DFT results

Q: What does transition-state theory on r2SCAN+rVV10 give for one Ar atom in hydrogenated amorphous silicon carbonitride (SiCN:H) with 21% H (modelled as Si46N32C26H28) (at one cell's bottleneck, in a ring of 10 Si, 6 C and 4 N atoms, centred 1.69 Å from the nearest atom of the undisturbed glass, closest contact Ar to H 2.24 Å) (remark: not checked against measurements; the glass is a bond-switching model; uncertain by an order of magnitude or more; a real film may be far more permeable)?
A: The log10 of the permeability in mol/(m s Pa) (that cell's, dilute gas, 25 °C) is -28.0, the log10 of the permeability in mol/(m s Pa) (that cell's, dilute gas, 200 °C) is -22.7 and the log10 of the permeability in mol/(m s Pa) (that cell's, dilute gas, 400 °C) is -20.0.

Q: What does transition-state theory on r2SCAN+rVV10 give for one He atom in B-doped silica glass with B/Si = 4/15 (simulated as Si₃₀B₈O₇₂) (at one cell's bottleneck, in a ring of 8 Si and 8 O atoms, centred 2.14 Å from the nearest atom of the undisturbed glass, closest contact He to O 2.36 Å) (remark: not checked against measurements; the glass is a bond-switching model; uncertain by an order of magnitude or more; a real film may be far more permeable)?
A: The log10 of the permeability in mol/(m s Pa) (that cell's, dilute gas, 25 °C) is -16.2, the log10 of the permeability in mol/(m s Pa) (that cell's, dilute gas, 200 °C) is -14.8, the log10 of the permeability in mol/(m s Pa) (that cell's, dilute gas, 400 °C) is -14.1 and the log10 of the permeability in mol/(m s Pa) (that cell's, dilute gas, 900 °C) is -13.3.